Computed values

[rMS-RPBEl] Sc4Mn4PbSi3 in No. 107, no spin (remark: doubtful: it includes the strain energy of another functional's geometry): energy relative to the ferromagnetic start = 373.7 meV per Mn atom
[N12] Cd4MnS4Se in No. 82, spins alternating (101) planes (remark: doubtful: it includes the strain energy of another functional's geometry): energy relative to the ferromagnetic start = -5.40 meV per Mn atom
[WC] manganese monogermanide in No. 191, no spin (remark: doubtful: it includes the strain energy of another functional's geometry): energy relative to the ferromagnetic start = 161.9 meV per Mn atom
[mBEEF] MnPtS2 in No. 166, spins alternating (0001) planes (remark: doubtful: it includes the strain energy of another functional's geometry): energy relative to the ferromagnetic start = 17.40 meV per Mn atom
[mBEEF] Mn2Ga2Si in No. 164, no spin (remark: doubtful: it includes the strain energy of another functional's geometry): energy relative to the ferromagnetic start = 612.3 meV per Mn atom
[DFT-HSE06] MnAl in Imma, no spin (remark: doubtful: it includes the strain energy of another functional's geometry): energy relative to the ferromagnetic start = 1297 meV per Mn atom
[DFT-r2SCAN] Mg2MnIBr5 in Cm, spins alternating (110) planes (remark: doubtful: it includes the strain energy of another functional's geometry): energy relative to the ferromagnetic start = -1.23 meV per Mn atom
[HSE12s] Mn2B3 in No. 63, spins alternating (001) planes (remark: doubtful: it includes the strain energy of another functional's geometry): energy relative to the ferromagnetic start = 112.4 meV per Mn atom